Simulation summary

* short-circuited thin-film capacitor of (001)-oriented P4mm BaTiO₃ contacted by the RuO₂ planes of two SrRuO₃(001) electrodes, 17 cation planes thick, ending in BaO, cubic perovskite SrRuO3 strained to fit the film, abrupt single-domain model, with Ca in place of all the outermost cations at its top interface: LDA on r2SCAN+rVV10 geometries (remark: not checked against measurements) energy difference between the two polarisation directions (upward minus downward) 0.00 J/m2
* short-circuited TiN(111)/Hf₀.₅Zr₀.₅O₂(001)/TiN(111) capacitor with a polar Pca2_1 film and Ti-terminated electrodes, 8 cation planes thick, ordered alloy, rock-salt TiN strained to fit the film, abrupt single-domain model, polarization counted from cubic fluorite, with 1/2 F added for each outermost cation at its top interface: LDA on r2SCAN+rVV10 geometries (remark: not checked against measurements) energy difference between the two polarisation directions (upward minus downward) -0.08 J/m2
* metal-ferroelectric-metal stack of (001)-oriented P4mm BaTiO₃ and Ir(001) electrodes at zero bias, 16 cation planes thick, ending in TiO2 below and BaO above, fcc Ir strained to fit the film, abrupt single-domain model: PBEsol with a finer k-mesh on r2SCAN+rVV10 geometries (remark: not checked against measurements) energy difference between the two polarisation directions (upward minus downward) -0.50 J/m2
* shorted capacitor of polar (Pca21) Hf0.5Zr0.5O2 (001) on W(110) and under Mo(110), 8 cation planes thick, ordered alloy, bcc W and bcc Mo strained to fit the film, abrupt single-domain model, polarization counted from cubic fluorite: LDA on r2SCAN+rVV10 geometries (remark: not checked against measurements) energy difference between the two polarisation directions (upward minus downward) 0.12 J/m2
* shorted FeCAP made of (001)-oriented Pca21 Hf₀.₅Zr₀.₅O₂ and Mo(110) electrodes, 8 cation planes thick, ordered alloy, bcc Mo strained to fit the film, abrupt single-domain model, polarization counted from cubic fluorite, with Nb in place of all the outermost cations and 1/2 O added for each outermost cation at its top interface: PBEsol with a finer k-mesh on r2SCAN+rVV10 geometries (remark: not checked against measurements) energy difference between the two polarisation directions (upward minus downward) -0.64 J/m2
* shorted FeCAP made of (111)-oriented Pca21 Hf₀.₅Zr₀.₅O₂ and Ru(0001) electrodes, 6 cation planes thick, ordered alloy, hcp Ru strained to fit the film, abrupt single-domain model, polarization counted from cubic fluorite, with Ta in place of all the outermost cations and 1/2 O added for each outermost cation at its top interface: PBEsol with a finer k-mesh on r2SCAN+rVV10 geometries (remark: not checked against measurements) energy difference between the two polarisation directions (upward minus downward) -0.48 J/m2
* a shorted capacitor of wurtzite Al0.67Sc0.33N (0001) between Pt(111) electrodes, 8 cation planes thick, ordered alloy with zigzag chains of the rarer cation, fcc Pt strained to fit the film, abrupt single-domain model, with 1/3 N removed for each outermost cation at its top interface: LDA on r2SCAN+rVV10 geometries (remark: not checked against measurements) energy difference between the two polarisation directions (upward minus downward) 0.43 J/m2